Computed values

AlHf₃O (130) surface (Cmcm), slab: large / BEEF-vdW, on RPBE's structures / ΔE_ads of H* (DFT, BEEF-vdW): -1.13 eV
InCdAu₆ (100) surface (Amm2), slab: large / BEEF-vdW, on RPBE's structures / ΔE_ads of H* (DFT, BEEF-vdW): 0.40 eV / ΔE_ads of O* (DFT, BEEF-vdW): 1.64 eV / BEEF-vdW adsorption energy difference (H minus O): -1.24 eV
Ca3LaPd4 (P4/mmm), (104) surface / BEEF-vdW, on RPBE's structures / ΔE_ads of H* (DFT, BEEF-vdW): -0.32 eV
Mn₂La₂Si₂C (001) surface (C2/m) / BEEF-vdW, on RPBE's structures / ΔE_ads of H* (DFT, BEEF-vdW): -0.35 eV / ΔE_ads of N* (DFT, BEEF-vdW): -0.64 eV / BEEF-vdW adsorption energy difference (H minus N): 0.29 eV
V3Cr2 (I4/mmm), (001) surface / BEEF-vdW, on RPBE's structures / ΔE_ads of H* (DFT, BEEF-vdW): -0.63 eV
ζ-Sn₃Cu₁₀ (101̄0) surface (P6₃/m) / BEEF-vdW, on RPBE's structures / ΔE_ads of H* (DFT, BEEF-vdW): -0.20 eV
Zr₃Sc (0001) surface (P6₃/mmc) / BEEF-vdW, on RPBE's structures / ΔE_ads of H* (DFT, BEEF-vdW): -0.99 eV
Mg2Hg (Pnma), (210) surface / BEEF-vdW, on RPBE's structures (remark: relaxed again to a volume 8% larger than its try's) / ΔE_ads of H* (DFT, BEEF-vdW): -0.10 eV / BEEF-vdW adsorption energy of CO: -0.34 eV / ΔE_H* − ΔE_CO* (BEEF-vdW): 0.24 eV